Computed values

When InLa2ScSe6 in #6 is calculated with DFT-HSE06 (remark: doubtful: the cell and its end members may not have kept one structure), the energy of mixing ΔE_mix (reference states: ScLaSe3 and InLaSe3, both in space group P21/m) is 27.09 meV atom⁻¹.